Computed values

Calculations on the tetragonal MnAl(001)/tetragonal Cu₂HgGeS₄(001) interface with r2SCAN+rVV10 with HSE06 band edges (remark: this method failed a lab check: a barrier's change between two metals on one substrate) yield an electron barrier of 0.52 eV and a hole barrier of 0.57 eV.

Calculations on the C15 PrPt₂(110)/tetragonal CuAlSe₂(110) interface with r2SCAN+rVV10 with HSE06 band edges (remark: this method failed a lab check: a barrier's change between two metals on one substrate; 4f levels left out) yield an electron barrier of 1.16 eV and a hole barrier of 1.15 eV.

With r2SCAN with HSE06 band edges, we obtain for Cd on Si(001) an electron barrier of 0.60 eV and a hole barrier of 0.52 eV. In the lab, Cd on Si shows a Schottky barrier for electrons of 0.78 eV (n-type Si, electrochemically deposited polycrystalline metal, I-V).

Calculations on the cubic PdCu₃(111)/trigonal ZrSe₂(0001) interface with r2SCAN+rVV10 with HSE06 band edges (remark: this method failed a lab check: a barrier's change between two metals on one substrate) yield an electron barrier of 0.15 eV and a hole barrier of 0.69 eV.

With r2SCAN with HSE06 band edges, we obtain for a Zr₂Si/AlN(101̄0) stack (remark: this method failed its lab check) an electron barrier of 2.40 eV and a hole barrier of 3.20 eV.

With r2SCAN with hybrid band edges, we obtain for the a-Hf₀.₈La₀.₂O₁.₉–Si₃Ge interface (remark: a learned potential made the glass; this method failed its lab check) an electron barrier of 1.893 eV and a hole barrier of 3.417 eV.

With r2SCAN with HSE06 band edges, we obtain for Pd on α-Ga2O3(0001) (remark: this method failed its lab check) an electron barrier of 1.93 eV and a hole barrier of 2.69 eV. When Pd on Ga2O3 (β) is measured, the Schottky barrier for electrons is 1.27 eV (single crystal, (010) face, 300 K, internal photoemission).

With r2SCAN with HSE06 band edges, we obtain for a Cu₃Se₂/InGaP₂(001) stack (remark: this method failed its lab check) an electron barrier of 1.03 eV and a hole barrier of 0.71 eV.